Computed values

## orthorhombic sodium tantalum oxide (NaTaO₃) (Cmmm)
AM05 results
effective mass of electrons: 0.47 m_0

## trigonal Au₂Ba₃P₄Zn₂ (P3̄m1)
MACE-MPA-0 (machine-learned potential) results
elastic tensor component C44: 29.35 GPa
isotropic Poisson ratio (VRH): 0.280
polycrystalline P-wave velocity: 3.954 km s⁻¹
polycrystalline shear wave velocity: 2.184 km s⁻¹
θ_D^el: 249.1 K

## monoclinic SSe₇Sn₃Zr (Cm)
r²SCAN+rVV10 results
volumetric mass density: 5.502 g/cm³
mean nearest-neighbour distance: 2.662 angstrom
unit-cell edge length a: 25.48 angstrom
cell length b: 3.794 angstrom
cell parameter along the c axis: 6.637 angstrom
conventional unit cell angle β: 103.8 °

## C15 Ni₂Np
PBEsol results
magnetic moment: 1.2 Bohr magnetons per atom
lab value: saturation moment per atom = 0.4 μB

## tetragonal Mg₂SSe (P4̄m2)
PBEsol results
remark: doubtful
directionally averaged hole effective mass (harmonic mean): 0.597 m_0

## rhombohedral uranyl dichloride (UO₂Cl₂) (R3̄m)
rVV10 results
remark: doubtful
effective mass of electrons: 8.93 m_0

## tetragonal Al₂LaO₆Sc (P4/mmm)
r2SCAN results
calculated minimum vertical band gap: 2.927 eV

## tetragonal MgO₂Sn (I4mm)
MACE-MPA-0+D3(BJ) (machine-learned potential) results
Voigt–Reuss–Hill shear modulus: 26.54 GPa
Young's modulus (Voigt–Reuss–Hill average): 71.60 GPa
elastic tensor component C11: 119.3 GPa
elastic tensor component C12: 98.14 GPa
elastic tensor component C13: 44.38 GPa
elastic tensor component C33: 112.8 GPa

## hexagonal Al₃Ti₄ (P6/mmm)
OFR2 results
calculated electronic band gap: 0.0 eV

## orthorhombic CGaRu₂Y (Cmcm)
PET-OMat-S (machine-learned potential) results
remark: without LO-TO splitting
highest-frequency Γ mode without LO–TO splitting: 882 1/cm

## orthorhombic HgSe₂Te₂Zn₃ (Amm2), using the Cd₃HgSe₂Te₂ cell parameters
r2SCAN results
calculated electronic band gap: 0.3 eV

## monoclinic CGeSn₈ (Cm)
r2SCAN results
volume: 29 Å³ per atom

## tetragonal GeNiTa (P4/nmm)
RPA@r²SCAN results
enthalpy of formation: -0.4 eV per atom

## tetragonal GaMg₃Y₄ (P4/mmm), +3% equibiaxial strain in (001)
v2-sregTM results
mean density of states in a window of roughly ±0.2 eV centred on E_F: 1.000 states/eV per atom

## In5As3S3 (Pmm2)
AK13 results
strong optical absorption onset E_onset at 10 μm⁻¹: 2.602 eV
spectral reflectance at 589 nm: 24.73 %
optical constant n at 589 nm: 2.946
optical extinction coefficient at a wavelength of 589 nm: 0.289
optical constant n at 193 nm: 1.835
optical extinction coefficient at a wavelength of 193 nm: 1.985

## ScGaAl2O6 (P-3m1), +1.5% uniaxial strain along [0001]
r2SCAN results
volume: 10 Å³ per atom